Task: estimate the PBEsol result for BiAlB2O6 (C2) (remark: doubtful: the cell and its end members may not have kept one structure).
Answer: E_mix (ref. BiB₃O₆ and BiAl₃O₆, both C2) -26.31 meV atom⁻¹